Calculated properties

[HISS] KCuH2 in C2/m, (110) facet, 8.3 Å slab: electron affinity (EA) = 1.15 eV
[HISS] Ba2TiS3Se in Immm, (010) facet, 12.2 Å slab: electron affinity (EA) = 4.07 eV
[TM] Pt2SSe3, neutral vacancy on the platinum sublattice (next to 2 S and 4 Se) in a sheet, calculated in a cell of 24 atoms: electron affinity (EA) = 4.88 eV
[r2SCAN+rVV10] Ca3CrN3 in Cmcm, (001) surface, 5.0 Å film: electron affinity (EA) = 2.81 eV
[PBEsol] SnGeTe2 in Cm, (010) facet, 8.6 Å slab: electron affinity (EA) = 4.08 eV
[PBEsol+D3(BJ)] CdAs2 in Pna2_1, (110) facet, 9.9 Å slab: electron affinity (EA) = 3.67 eV
[HSE06] YBiO3 in R-3, (0001) facet, 4.9 Å slab: electron affinity (EA) = 0.95 eV
[LDA] Ca3SeC3 in P-6m2, (11-20) facet, 6.1 Å slab: electron affinity (EA) = 3.22 eV
[HSE06] AlSiO3 in P-31m, (10-10) facet, 4.1 Å slab: electron affinity (EA) = 2.06 eV
[HSE06] In2GaAsSb2 in I-4m2, (100) facet, 11.0 Å slab: electron affinity (EA) = 3.83 eV
[LDA] LaAgO in P4/nmm, (100) facet, 6.0 Å slab: electron affinity (EA) = 2.46 eV
[r2SCAN+D3(BJ)-ATM] K2HgSeTe in P2_1/m, (010) facet, 9.1 Å slab: electron affinity (EA) = 2.60 eV